Simulation summary

crystal & method & remark & result \\
\hline
gas-phase reaction AlH2(CH2CHCH2) → AlH + CH3CHCH2 & CCSD(T)//PBE0-D3(BJ) & the same calculation in ωB97M-V missed its lab check & reaction enthalpy at 298 K 122.6 kJ mol⁻¹ \\
the gas-phase silylation Ti(N(CH3)2)4 + Si2H6 → Ti(N(CH3)2)3(SiH3) + SiH3N(CH3)2 & PW6B95-D3(BJ)//ωB97X-D3(BJ) & not checked against measurements & enthalpy of reaction at 298 K 27.6 kJ mol⁻¹ \\